Calculations on the reaction HfCl4 → HfCl3* + Cl* at a full inhibitor layer of methanesulfonic acid (bound by MeSO3H → CH3SO3* + ½ H2; 5.7 per nm²), less one molecule per cell, on bare Ru(0001) (1.57 nm² cell, gas at 10 Pa) with transition-state theory on rev-vdW-DF2//r2SCAN+rVV10 (remark: not checked against measurements; a lower path may exist; an inhibitor lifts off the surface, over an unknown barrier; from a constrained structure, not a true saddle; includes a rearrangement of the surface; the inhibitors move aside, over an unknown barrier; the top may be a constrained point on the way into the layer; with estimated vibrations) yield a log10 of the surface reaction rate constant relative to the adsorbed state, k in s⁻¹, T = 250 °C of 1.0.
With transition-state theory on rev-vdW-DF2//r2SCAN+rVV10, we obtain for the reaction Co(CO)2* + H2 → CoH(CO)2* + H* (with that H on an atom that held the fragment) on TiN(111), with a full layer of O in the places of the next N, and H on one O in three, carrying the product of O-H* + CoCp(CO)2 → O-Co(CO)2* + CpH (0.93 nm² supercell, gas pressure 10 Pa) (remark: not checked against measurements; includes a rearrangement of the surface; the precursor's own reaction is doubtful; with estimated vibrations) a log10 of the surface reaction rate constant relative to the adsorbed state, k in s⁻¹, T = 250 °C of 7.0.
Calculations on the reaction O-H* + MoCl5 → O-MoCl4* + HCl at a full inhibitor layer of octylphosphonic acid (bound by OctPO3H2 → OctPO3H2*; 4.5 per nm²), less one molecule per cell, on amorphous Al₂O₃ with 7.2 OH/nm² (1.11 nm² supercell, gas pressure 10 Pa) with transition-state theory on HSE06-D3(BJ)//r2SCAN+rVV10 (remark: not checked against measurements; from a constrained structure, not a true saddle; one patch of a glass that a learned potential made; the reference layer relaxed to a lower form; the slab has a lower form; the true top may be higher; with estimated vibrations) yield a log10 of the surface reaction rate constant relative to the adsorbed state, k in s⁻¹, T = 400 °C of 0.1.
Calculations on the reaction MoCl5 → MoCl4* + Cl* at a full inhibitor layer of acetic acid (bound by AcOH + OH* → C2H3O2* + H2O; 4.1 per nm²), less one molecule per cell, on amorphous MoO₃ with 4.1 OH/nm² (model of the native oxide on Mo) (1.46 nm² supercell, gas pressure 10 Pa) with transition-state theory on rev-vdW-DF2//r2SCAN+rVV10 (remark: not checked against measurements; from a constrained structure, not a true saddle; may be too low, as electrons probably enter the slab's coarsely sampled conduction band; one patch of a glass that a learned potential made; the reference layer relaxed to a lower form; with estimated vibrations) yield a log10 of the surface reaction rate constant relative to the adsorbed state, k in s⁻¹, T = 400 °C of 10.2.